| Compound | Symmetry | Functional | Calculated band-gap energy [eV] |
|---|---|---|---|
| Cs2PdAs2 | Cmcm | HSE06 | 1.41 |